## initially bare bixbyite Y2O3(111), after replacing 6.2 O per nm² by S, 1.94 nm² cell
r2SCAN+rVV10 results
remark: a rebuilt layer, which a real surface needn't reach; from a provisional projection
ICOHP(S-Y), mean for added S bonded to 3 Y: -3.62 eV
ICOBI bond index of the S–Y bonds, averaged over added S with Y coordination number 3: 0.66